First-principles data

GaScGeSiO7 (space group No. 1) by GGA-PBEsol -> electron effective mass 0.44 mₑ
TiO2 (titanium(IV) oxide) (space group No. 62), (0 0 1) face, 18.0 Å thin film by GGA-PBEsol -> conduction band minimum below the vacuum level 3.96 eV [observed: TiO2 (rutile, P42/mnm): electron affinity 3.9 eV (approximate)]
HfS2 (hafnium(IV) sulfide), atomically thin sheet by r²SCAN -> conduction band minimum below the vacuum level 5.81 eV
In3NbN4 (space group No. 221) by GGA-PBE (remark: doubtful: it includes the strain energy of another functional's geometry) -> formation energy referenced to the Fm-3m phases of InN and NbN 230.8 meV atom⁻¹
InGaSe2, neutral Ga vacancy in a sheet, 48-atom cell, from the pure elements by GGA-PBEsol -> formation energy 2.37 eV
SnSi5Ge6 (space group Pm) by GGA-PBE -> calculated largest gap near EF 0.236 eV, calculated energy gap between occupied and unoccupied states 0.236 eV
ZnCd2Cl6 (space group No. 12) by PET-OMat-S+D3(BJ) (machine-learned potential) -> mean atomic volume 23.9 A^3/atom
Ti2NiCoO6 (space group No. 146) by PET-OMat-S (machine-learned potential) (remark: not the ground state) -> Voigt–Reuss–Hill shear modulus 73.69 GPa, modulus of elasticity (Hill average) 193.4 GPa, highest Gamma-point phonon wavenumber of the calculated cell 677.4 cm-1, formation energy referenced to the R-3 phases of NiTiO3 and CoTiO3 1.320 meV atom⁻¹, νH 0.312, speed of sound (longitudinal, polycrystalline) 7.417 km s⁻¹
InSc3N4 (space group No. 139), Al-on-In substitution (Al_In), 1 in every 4 substituted by GGA-PBE -> lattice parameter along the a axis 4.532 Å, c-axis lattice parameter 9.083 Å, ⟨d⟩ from the doped site to its 6 NNs 2.175 Å, ΔV/V (per-atom volumes) -2.269 %
AlAu, slab model of the (001) surface, approx. thickness 12 Å, Cd instead of the outermost Al by GGA-PBEsol -> average nearest-neighbour interatomic distance 2.591 Å, out-of-plane distance between the outermost atoms 11.80 Å, distance from a substituent to the closest unsubstituted atom of the slab 2.773 Å
Sc3C2F(11-20) surface (space group No. 164), 6.6 Å thin film by HSE -> calculated min. direct gap 1.491 eV
ZnMg2Cd3S4Se2 (space group No. 156) by GGA-PBEsol -> formation energy referenced to the P3m1 phases of Cd3Zn3S4Se2 and Cd3Mg3S4Se2 -2.289 meV atom⁻¹
MoSSe (space group No. 164), atomically thin sheet, layer count 1 by DFT-LDA (remark: doubtful) -> conduction band minimum below the vacuum level 4.56 eV
Au2La (space group No. 74), neutral H at an interstitial site (H_i), supercell of 24 atoms, under lanthanum-rich conditions by PET-OMat-S (machine-learned potential) -> formation energy 0.21 eV
Bi2Sb2Se3Te3 (space group No. 8) by r2SCAN+D3(BJ) -> calculated largest gap near EF 0.409 eV, calculated energy gap between occupied and unoccupied states 0.409 eV
Au4Cr(1 1 0) surface (space group No. 87), 9.2 Å thin film by MACE-MPA-0 (machine-learned potential) -> surface energy γ 0.97 J m-2
HfZrO4 (hafnium zirconate) (space group No. 4) by GGA-PBE -> mean atomic volume 11.9 A^3/atom
NaZnSb (sodium zinc antimonide) (space group No. 129), (1 0 0) face, 8.9 Å thin film by PET-OMAD-S (machine-learned potential) -> surface energy γ 0.41 J m-2
orthorhombic nickel monogermanide(1 0 0) surface (space group No. 62), 8.0 Å thin film by GGA-PBE -> E_vac − EF 4.42 eV
Ga5N2P2As(11-20) surface (space group No. 160), 7.2 Å thin film by DFT-LDA -> average nearest-neighbour interatomic distance 2.067 Å, slab thickness between the outermost nuclei 6.573 Å, minimum interatomic distance 1.853 Å
GeSi2N4(0 1 0) surface (space group No. 11), 7.4 Å thin film by HSE06@PBE -> conduction band minimum below the vacuum level 4.48 eV
KNbCl6 (space group P21), Ta substituting for Nb, 1 in 4 by PBE+D3(BJ) -> lattice parameter along the a axis 6.738 Å, b-axis lattice constant 10.24 Å, c-axis lattice parameter 6.738 Å, ⟨d⟩ from the doped site to its 6 NNs 2.366 Å, ΔV/V (per-atom volumes) 0.215 %
Ni2CaGe2(1 0 0) surface (space group No. 139), 8.1 Å thin film by GGA-PBEsol -> density of states within about 0.2 eV of the Fermi energy 0.572 states/eV per atom
B1 magnesium selenide by PBEsol+D3 -> mean atomic volume 19.8 A^3/atom
InCdScO4 (space group No. 160) by DFT-LDA -> K0 160 GPa
ZnSnO3 (space group R32), In substituting for Sn, 1 in 8 by DFT-LDA (remark: doubtful) -> total spin magnetic moment of the cell 0.442 μB, maximum site-projected spin moment 0.048 μB
GeAs2-type silicon diphosphide, atomically thin sheet, layer count 1 by DFT-LDA -> conduction band minimum below the vacuum level 4.45 eV
Li2TiF6 (lithium hexafluorotitanate) (space group No. 136), (0 0 1) face, 18.1 Å thin film by r²SCAN -> surface energy γ 0.31 J m-2
GeBi2SeTe3 (space group No. 160), atomically thin sheet, layer count 1 by HSE (remark: doubtful: the step to a band edge, which was taken from another method's bands, may not hold here) -> calculated band gap Eg 0.41 eV
TaSi3C4 (space group No. 156) by PET-OMat-S (machine-learned potential) -> mean atomic volume 11.4 A^3/atom
rhombohedral Sb2Te3 (space group R-3m) by r2SCAN+D3(BJ) -> lattice parameter along the a axis 4.280 Å, c-axis lattice parameter 30.92 Å [observed: a = 4.25, c = 30.4 Å (tellurantimony, tellurobismuthite type)]
Al4TeSeS2 (space group No. 156), Ge-on-Al substitution (Ge_Al) (site 1 of 4), 1 in every 16 substituted by DFT-LDA (remark: doubtful: it includes the strain energy of another functional's geometry) -> substitutional energy 1.64 eV